- (110)-oriented zinc-blende MgSe surface [F-43m, cubic], 8.4 Å film: GGA-PBEsol conduction band minimum below the vacuum level 3.55 eV
- Tl2Ti2AsPSe10 [Cm], sheet, 2 layers: r²SCAN+rVV10 conduction band minimum below the vacuum level 4.86 eV
- ScTeCl, sheet, under +1% of biaxial strain in its plane: RPBE (remark: doubtful) conduction band minimum below the vacuum level 3.58 eV
- SnGeSe2 [Pmc2_1, orthorhombic], two-dimensional (2D) nanosheet, 2 layers: LDA (remark: doubtful) conduction band minimum below the vacuum level 4.29 eV
- (110)-oriented Li2GeO3 surface [Cmc2_1, orthorhombic], 4.8 Å film: GGA-PBEsol conduction band minimum below the vacuum level 2.50 eV
- (100)-oriented GaInN2 surface [Pmn2_1, orthorhombic], 5.1 Å film: HSE06@PBE conduction band minimum below the vacuum level 4.65 eV
- SnGeBi2Sb2Te8, two-dimensional (2D) nanosheet: GGA-PBE (remark: doubtful) conduction band minimum below the vacuum level 4.27 eV
- (11-20)-oriented SnGe3 surface [P3m1, trigonal], 8.4 Å film, hydrogen-capped: LDA conduction band minimum below the vacuum level 3.48 eV